## Mn₂Fe₂PdNi₃(1 1 0) slab in #123, 3.7 Å thin film
r²SCAN results
DOS within ~0.2 eV of EF: 0.596 states/eV per atom
DOS spin polarization near EF: -56.98 %
maximum local spin moment: 4.074 Bohr magnetons

## Rh6CoPt2, (100) film, about 11 Å thick (on the ordered crystal's own axes), with Cu for the outermost Rh
HISS results
DOS within ~0.2 eV of EF: 0.365 states/eV per atom
DOS spin polarization near EF: 9.47 %
maximum local spin moment: 2.496 Bohr magnetons

## PdAuAg(1 0 0) slab in #5, 4.6 Å thin film
r²SCAN results
DOS within ~0.2 eV of EF: 0.396 states/eV per atom

## YCoGe₂(0 0 1) slab in #63, 8.2 Å thin film
r²SCAN results
DOS within ~0.2 eV of EF: 0.626 states/eV per atom

## Mg2NiGa3 in Cmcm, (010) surface, 8.5 Å film
LDA results
remark: doubtful
DOS within ~0.2 eV of EF: 0.387 states/eV per atom

## Ca₂Pt₂Pd₂P₃ in #119
PBEsol results
DOS within ~0.2 eV of EF: 0.415 states/eV per atom
shear modulus (VRH average): 41.68 GPa
Young's modulus (Voigt–Reuss–Hill average): 113.1 GPa
elastic modulus C11: 190.9 GPa
elastic modulus C12: 91.02 GPa
elastic modulus C13: 102.0 GPa

## Ag₅Cu₃(1 0 0) slab in #12, 4.5 Å thin film
PBEsol results
remark: doubtful
DOS within ~0.2 eV of EF: 0.337 states/eV per atom

## HfZrCN(1 0 0) slab in #119, 6.9 Å thin film
r²SCAN results
remark: doubtful
DOS within ~0.2 eV of EF: 0.265 states/eV per atom

## YZrZn₂(1 1 0) slab in #225, 9.6 Å thin film
HSE06 results
DOS within ~0.2 eV of EF: 0.695 states/eV per atom

## Hf₃Nb₂C₃N₂, (110)-oriented slab, roughly 9 angstroms thick, using the ordered phase's crystallographic axes
BEEF-vdW results
DOS within ~0.2 eV of EF: 0.297 states/eV per atom

## Ti₄PtZn, (101)-oriented slab, ~9 Å thick, outermost Ti replaced by Hf
HSE06 results
DOS within ~0.2 eV of EF: 0.657 states/eV per atom

## Ru2Co2CuAl5 in P4/mmm, (110) surface, 6.3 Å film
HSE06 results
DOS within ~0.2 eV of EF: 0.311 states/eV per atom

## V₅Ir₄Pt in #123
optB88-vdW results
DOS within ~0.2 eV of EF: 1.066 states/eV per atom

## L12 TmIn₃
PBEsol results
DOS within ~0.2 eV of EF: 3.002 states/eV per atom
mean Fermi velocity ⟨vF⟩: 1.177 10⁵ m/s
DOS spin polarization near EF: -87.31 %
maximum local spin moment: 1.256 Bohr magnetons

## ScZn₂(112̄0) slab in #191, 6.4 Å thin film
r2SCAN+rVV10 results
DOS within ~0.2 eV of EF: 1.051 states/eV per atom

## NbWMo₂C₂(0 0 1) slab in #4, 6.1 Å thin film
SOGGA results
DOS within ~0.2 eV of EF: 0.783 states/eV per atom

## PtTa₂S₆ in #12, two-dimensional structure, 1 ML
r2SCAN+D3(BJ) results
DOS within ~0.2 eV of EF: 0.112 states/eV per atom

## CaYRh4Sn2 in P-6m2, (11-20) surface, 8.9 Å film
PBEsol results
DOS within ~0.2 eV of EF: 0.730 states/eV per atom

## IrRh₄Al₅ in #123
TASK results
DOS within ~0.2 eV of EF: 0.211 states/eV per atom

## Ru₄FeGa₅ in #123
r²SCAN results
DOS within ~0.2 eV of EF: 0.727 states/eV per atom
DOS spin polarization near EF: -21.70 %
maximum local spin moment: 2.219 Bohr magnetons

## Hf3Ti3GeSi2 in P-62m, (10-10) surface, 18.1 Å film
PBEsol results
DOS within ~0.2 eV of EF: 0.779 states/eV per atom

## Hf₂In₅(1 0 0) slab in #127, 15.3 Å thin film
PBEsol results
DOS within ~0.2 eV of EF: 0.731 states/eV per atom

## WMoGe2 in P-6m2, (11-20) surface, 9.5 Å film
PBEsol results
DOS within ~0.2 eV of EF: 0.552 states/eV per atom

## VPd₂(1 0 0) slab in #71, 9.4 Å thin film
HSE06 results
DOS within ~0.2 eV of EF: 0.699 states/eV per atom

## BaIrRhP₂(1 0 0) slab in #119, 3.9 Å thin film
r²SCAN results
DOS within ~0.2 eV of EF: 1.017 states/eV per atom

## BaMgCu₂(112̄0) slab in #166, 6.8 Å thin film
r2SCAN+SOC results
remark: doubtful
DOS within ~0.2 eV of EF: 0.489 states/eV per atom

## HfZrNb₂Sn₂(1 0 0) slab in #107, 8.0 Å thin film
BLYP results
DOS within ~0.2 eV of EF: 1.269 states/eV per atom

## Ag₂Cu₃Al₈(1 1 0) slab in #65, 13.7 Å thin film
HSE06 results
DOS within ~0.2 eV of EF: 0.275 states/eV per atom

## rhombohedral Ni₃Se₂
LDA results
DOS within ~0.2 eV of EF: 0.421 states/eV per atom

## SrAuP in #109
PBEsol results
DOS within ~0.2 eV of EF: 0.281 states/eV per atom
shear modulus (VRH average): 36.82 GPa
Young's modulus (Voigt–Reuss–Hill average): 95.00 GPa
elastic modulus C11: 123.9 GPa
elastic modulus C12: 35.20 GPa
elastic modulus C13: 53.22 GPa

## NiAlGe in #216
r²SCAN results
DOS within ~0.2 eV of EF: 0.330 states/eV per atom
mean Fermi velocity ⟨vF⟩: 9.203 10⁵ m/s

## Fe₇Co in #187
PBEsol results
DOS within ~0.2 eV of EF: 1.292 states/eV per atom
shear modulus (VRH average): 195.3 GPa
Young's modulus (Voigt–Reuss–Hill average): 487.1 GPa
elastic modulus C11: 592.8 GPa
elastic modulus C12: 195.0 GPa
elastic modulus C13: 164.2 GPa